DFT results

Within LDA, polar orthorhombic (Pca21) Hf0.5Zr0.5O2 with Be on 3.12% of the cation sites and compensating vacancies on 1.56% of the O sites ((001) film at -2% biaxial strain, one quasi-random Zr16Hf15BeO63 cell, lowest unconstrained path found for polarization reversal in 32 formula units) (remark: not checked against measurements) is found to have a polarization reversal barrier of 20.6 meV per formula unit.

An O atom (neighbours Ga at 1.83 Å (which has 4 O), In at 2.10 Å (5 O), In at 2.16 Å (5 O)) in amorphous mixed oxide of indium, gallium and zinc in the atomic proportions 1:2:1 (defect-free, quenched sample 7) was studied in r2SCAN ΔSCF (remark: not checked against measurements; a learned potential made the glass), where its oxygen 1s core-level binding energy minus its mean value in the film without defects equals -0.20 eV.